{"formula": "ScCr(BO3)2", "sg": "R-3", "xc": "HSE06", "free path beyond which half of the heat is carried at 300 K by the Boltzmann equation in HSE06 [nm]": 49.4, "share of the heat-carrying phonons' scattering that is by four-phonon collisions at 300 K by the Boltzmann equation in HSE06 [%]": 3.3, "rise in the lattice thermal conductivity in HSE06 at 300 K with one isotope of each element [%]": 1.1}
{"formula": "magnesium iron niobium oxide (Mg2FeNb2O8)", "sg": "#15", "xc": "HSE06", "free path beyond which half of the heat is carried at 300 K by the Boltzmann equation in HSE06 [nm]": 16.7, "share of the heat-carrying phonons' scattering that is by four-phonon collisions at 300 K by the Boltzmann equation in HSE06 [%]": 5.7}
{"formula": "BaGd2O4", "sg": "Pnma", "xc": "HSE06", "free path beyond which half of the heat is carried at 300 K by the Boltzmann equation in HSE06 [nm]": 25.4, "share of the heat-carrying phonons' scattering that is by four-phonon collisions at 300 K by the Boltzmann equation in HSE06 [%]": 7.3}
{"formula": "Al5B6CoO18", "sg": "#14", "xc": "HSE06", "free path beyond which half of the heat is carried at 300 K by the Boltzmann equation in HSE06 [nm]": 44.3, "mean lattice thermal conductivity with one isotope of each element at 300 K by the Boltzmann equation in HSE06 [W/(m K)]": 31.20, "share of the heat-carrying phonons' scattering that is by four-phonon collisions at 300 K by the Boltzmann equation in HSE06 [%]": 2.2, "lattice thermal conductivity in its best direction at 300 K by the Boltzmann equation in HSE06 [W/(m K)]": 34.58}
{"formula": "GdBiV2O8", "sg": "I-4m2", "xc": "HSE06", "free path beyond which half of the heat is carried at 300 K by the Boltzmann equation in HSE06 [nm]": 8.3, "share of the heat-carrying phonons' scattering that is by four-phonon collisions at 300 K by the Boltzmann equation in HSE06 [%]": 17.2}
{"formula": "lanthanum copper oxide (LaCu2O4)", "sg": "#15", "xc": "HSE06", "free path beyond which half of the heat is carried at 300 K by the Boltzmann equation in HSE06 [nm]": 72.0, "share of the heat-carrying phonons' scattering that is by four-phonon collisions at 300 K by the Boltzmann equation in HSE06 [%]": 2.6}
{"formula": "AsLiO5Pt", "sg": "#15", "xc": "HSE06", "free path beyond which half of the heat is carried at 300 K by the Boltzmann equation in HSE06 [nm]": 80.7, "mean lattice thermal conductivity with one isotope of each element at 300 K by the Boltzmann equation in HSE06 [W/(m K)]": 23.48, "share of the heat-carrying phonons' scattering that is by four-phonon collisions at 300 K by the Boltzmann equation in HSE06 [%]": 3.7}
{"formula": "lanthanum tantalum oxide (LaTa3O9)", "sg": "#62", "xc": "HSE06", "free path beyond which half of the heat is carried at 300 K by the Boltzmann equation in HSE06 [nm]": 11.0, "share of the heat-carrying phonons' scattering that is by four-phonon collisions at 300 K by the Boltzmann equation in HSE06 [%]": 6.6}
{"formula": "Ba2CuMoO6", "sg": "I4/mmm", "xc": "HSE06", "free path beyond which half of the heat is carried at 300 K by the Boltzmann equation in HSE06 [nm]": 11.4, "share of the heat-carrying phonons' scattering that is by four-phonon collisions at 300 K by the Boltzmann equation in HSE06 [%]": 10.3}
{"formula": "MnCO3", "sg": "P2/c", "xc": "HSE06", "free path beyond which half of the heat is carried at 300 K by the Boltzmann equation in HSE06 [nm]": 10.7, "share of the heat-carrying phonons' scattering that is by four-phonon collisions at 300 K by the Boltzmann equation in HSE06 [%]": 20.2}
{"formula": "MoO(SO4)", "sg": "P-1", "xc": "HSE06", "free path beyond which half of the heat is carried at 300 K by the Boltzmann equation in HSE06 [nm]": 41.2, "share of the heat-carrying phonons' scattering that is by four-phonon collisions at 300 K by the Boltzmann equation in HSE06 [%]": 33.7}
{"formula": "GeNiO3", "sg": "#15", "xc": "HSE06", "free path beyond which half of the heat is carried at 300 K by the Boltzmann equation in HSE06 [nm]": 74.3, "share of the heat-carrying phonons' scattering that is by four-phonon collisions at 300 K by the Boltzmann equation in HSE06 [%]": 4.1}
{"formula": "Sr2PbO4-type manganese(II) orthogermanate", "xc": "HSE06", "free path beyond which half of the heat is carried at 300 K by the Boltzmann equation in HSE06 [nm]": 16.6, "share of the heat-carrying phonons' scattering that is by four-phonon collisions at 300 K by the Boltzmann equation in HSE06 [%]": 6.0}
{"formula": "magnesium nickel oxide (MgNi3O4)", "sg": "#139", "xc": "HSE06", "free path beyond which half of the heat is carried at 300 K by the Boltzmann equation in HSE06 [nm]": 634.8, "share of the heat-carrying phonons' scattering that is by four-phonon collisions at 300 K by the Boltzmann equation in HSE06 [%]": 7.2}
{"formula": "magnesium ruthenium oxide (MgRu2O6)", "sg": "#136", "xc": "HSE06", "free path beyond which half of the heat is carried at 300 K by the Boltzmann equation in HSE06 [nm]": 87.6, "share of the heat-carrying phonons' scattering that is by four-phonon collisions at 300 K by the Boltzmann equation in HSE06 [%]": 3.0}
{"formula": "GeSi4Sn", "sg": "#10", "xc": "HSE06", "free path beyond which half of the heat is carried at 300 K by the Boltzmann equation in HSE06 [nm]": 86.7, "mean lattice thermal conductivity with one isotope of each element at 300 K by the Boltzmann equation in HSE06 [W/(m K)]": 17.96, "share of the heat-carrying phonons' scattering that is by four-phonon collisions at 300 K by the Boltzmann equation in HSE06 [%]": 9.6}